* ordered CsPbCl1.5Br1.5 [P-4m2, tetragonal], (001) biaxial strain, ε = -1%: DFT-PBEsol hole mass (harmonic mean over directions) 0.144 m_e, energy relative to the unstrained cell 1.605 meV/atom, mean in-plane stress, positive in tension -0.635 GPa
* RbPbIClBr [Pmmm, orthorhombic]: DFT (LDA) lowest optical phonon at the zone centre (negative if imaginary) -58.25 cm⁻¹